Computed values

trigonal HgCd4Se5 [P3m1], (11-21) face by r²SCAN+rVV10 -> surface energy 0.44 J/m2
monoclinic Ag2CdSnSe2S2 [Pc] by HSE06 -> calculated band gap 1.32 eV
hexagonal AuScO2 [P6_3/mmc], (10-10) face by r²SCAN -> adsorption energy of H2O -0.87 eV
orthorhombic KLaSi(CN2)4 [P2_12_12] by r²SCAN+rVV10 -> bulk modulus 47 GPa
orthorhombic LaPd3Pt2 [Cmmm], (131) face by LDA -> surface energy 1.78 J/m2
rhombohedral NiRh3B3 [R-3] by r²SCAN -> magnetic moment 0.00 μB/atom
triclinic Ca4RhZr4Ge7O28 [P1] by r²SCAN -> density 4.42 g/cm³, energy above competing phases 60 meV/atom, cohesive energy 5.82 eV/atom
monoclinic Ag2CdGeTe3Se [Cm], (221) face by r²SCAN+rVV10 -> semilocal electron affinity 4.85 eV, semilocal ionisation energy 5.16 eV
tetragonal NbAuAl2 [P4/mmm], (103) face by r²SCAN -> surface energy 1.22 J/m2
rhombohedral La2GeS [R-3m], (10-14) face by r²SCAN+rVV10 -> work function 3.41 eV
tetragonal Sr2YFe3O8 [P4/mmm] by r²SCAN -> bulk modulus 147 GPa
tetragonal Cu2InGaTe4 [I-4] by derived from HSE06, and from the study of doping limits (r²SCAN, against HSE06's band edges) -> span between the two doping limits 1.08 eV
monoclinic Ag2HgGeTeS3 [Cm] by HSE06 -> magnetic moment 0.00 μB/atom
tetradymite (Bi14Te13S8) by r²SCAN+rVV10 -> formation energy -0.33 eV/atom
Ca3Al2O6 [R-3] by r²SCAN -> magnetic moment 0.00 μB/atom
Hf3ZrN [Pmn21] by r²SCAN -> bulk modulus 137 GPa